DFT results

The point defect $\mathrm{Cu_{Co}}$ (site 1 of 2) in MgCo (Fd$\bar{3}$m, cubic) (1/12 substitution) was studied in DFT-LDA, where its DOS within ~0.4 eV of E$_{F}$ equals 1.073 states/eV per atom, its spin polarisation near the Fermi level equals -17.54 %, its M$_{tot}$ per cell equals 4.634 Bohr magnetons and its largest local spin magnetic moment μ$_{spin}$ equals 0.698 Bohr magnetons. Within r²SCAN, the point defect $\mathrm{Ta_{V}}$ in MoVSe$_{2}$Te$_{2}$ (P3m1, trigonal) (1/4 substitution) is found to have a DOS within ~0.4 eV of E$_{F}$ of 0.186 states/eV per atom, a spin polarisation near the Fermi level of -5.74 %, a M$_{tot}$ per cell of 3.864 Bohr magnetons and a largest local spin magnetic moment μ$_{spin}$ of 1.287 Bohr magnetons.